crystal & space group & case & functional & remark & result \\
\hline
OH-terminated amorphous SiO$_{2}$ (4.1 OH nm⁻²) & - & reaction O-H* + Hf(MeCp)2Me(OMe) → O-Hf(MeCp)2Me* + MeOH (Hf(MeCp)2Me(OMe) = methoxo(methyl)bis(methylcyclopentadienyl)hafnium) at a full inhibitor layer of acetic acid (bound by AcOH + OH* → C2H3O2* + H2O; 3.4 per nm²), less one molecule per cell,, 1.45 nm² cell, gas at 10 Pa & transition-state theory on HSE06-D3(BJ)//r2SCAN+rVV10 & not checked against measurements; one patch of a glass that a learned potential made; the slab has a lower form; with estimated vibrations & base-10 logarithm of the unimolecular rate constant from the adsorbed state in s⁻¹ at 250 °C 2.5 \\
diamond cubic Si & Fd-3m & Pt on Si's site next to interstitial C, charge +1, spin 1/2, about Cs symmetry, nucleus: Si with 4 Si at 2.34 to 2.36 Å, 3.19 Å from the atom with the most spin, mean of 2 alike & r2SCAN on HSE06 geometries & - & N↑ − N↓ in the atom's Voronoi cell 0.034 electrons \\
Al(CH$_{3}$CH(CH$_{2}$)CH$_{3}$)2(Me-AMD) adsorbed on the Al/Ir-terminated IrAl(110) surface & - & Me-amd: N,N'-dimethylacetamidinate & detailed balance with unit sticking on optB88-vdW//rev-vdW-DF2 & the same calculation in rev-vdW-DF2 missed its lab check on binding energies & base-10 logarithm of the desorption rate constant in s⁻¹ at 200 °C -3.3; base-10 logarithm of the desorption rate constant in s⁻¹ at 300 °C 1.1; base-10 logarithm of the desorption rate constant in s⁻¹ at 400 °C 4.1 \\
aluminium nitride & - & $\mathrm{Mg_{Al}}$, charge 0, spin 1/2, about C3v symmetry, nucleus: Al with 4 N at 1.89 to 1.90 Å, 4.24 Å from the atom with the most spin, mean of 6 alike & PBEsol on HSE06 geometries & the isotropic part lacks core polarization & ²⁷Al Fermi contact coupling A$_{iso}$ -1.54 MHz; axial hyperfine coupling constant b of ²⁷Al with A∥ = a + 2b 0.45 MHz \\
4H-SiC(0001):H (one Si–H bond per topmost Si) & - & RuO4 adsorbed, 0.98 nm² cell & HSE06-D3(BJ)//r2SCAN+rVV10 & not checked against measurements; on the hexagonally stacked one of this polytype's two terraces & E$_{ads}$ of the molecule (negative = bound) -0.40 eV \\
Mo5SiB2 & I4/mcm & r2SCAN structure & r2SCAN with spin–orbit coupling & - & average Fermi velocity 4.51 ×10⁵ m/s \\
InGaZnO$_{4}$ (amorphous, low density, 5.53 g/cm³) & - & O atom (bonded to 1 In, 1 Ga and 1 Zn at 1.80 to 2.14 Å), defect-free, quenched sample 1 & r2SCAN with semicore states & such values missed their lab check; a learned potential made the glass & NQCC C_Q for ¹⁷O 5.02 MHz \\
vacant O site in amorphous In–Ga oxide (In:Ga = 1:5) & - & 180-atom sample no. 2, Fermi level at the conduction band minimum, against ½O2 & DD-PBE0 & a learned potential made the glass; not checked against measurements & sum of the lowest formation energy and the long-range migration barrier, charge +2 5.45 eV \\